DFT results

α-cristobalite-like carbon dioxide, point defect V_C×, 24-atom supercell; PBEsol; theoretical width of the largest electronic gap close to E_F 6.025 eV; theoretical energy separation between the highest filled and lowest empty states 0.130 eV